Computed values

r2SCAN with spin-orbit coupling predicts that Sr2BeN2 (I4/mmm) (temperature: 300, doping: 20) has an electron conductivity effective mass m*c (n = 10²⁰ cm⁻³, T = 300 K) of 0.38 m_e, an n-type PF_max (300 K, τ = 10 fs) of 2.4 μW/(cm K²), a best-axis power factor S²σ at optimal electron doping at 300 K for a relaxation time of 10 fs of 3.4 μW/(cm K²), a p-type conductivity mass at 300 K and a doping level of 10²⁰ cm⁻³ of 1.13 m_e, a maximum p-type power factor at 300 K (τ = 10 fs) of 15.3 μW/(cm K²) and a best-axis power factor S²σ at optimal hole doping at 300 K for a relaxation time of 10 fs of 23.2 μW/(cm K²).